First-principles data

Crystal	Space group	System	Functional	Theoretical energy band gap [eV]
monoclinic GaBAl2As2Sb2 (010) surface	Cm	10.0 Å film	DFT (r2SCAN)	0.88